With HSE06, we obtain for the Fe_Ga defect in monoclinic Ga2O3 (charge -1, spin 2, on the Ga site with 6 O at a mean 2.00 Å, about Cs symmetry) a total spin-up minus spin-down population of the Fe atoms of 3.70 electrons, a total spin-up minus spin-down population of the Ga atoms of 0.02 electrons and a total spin-up minus spin-down population of the O atoms of 0.28 electrons.